We ran GW (G0W0@HSE06) on Ag2 Ge1 Hg1 Se2 Te2 in C2, monoclinic and found that its calculated bandgap energy is 0.7 eV.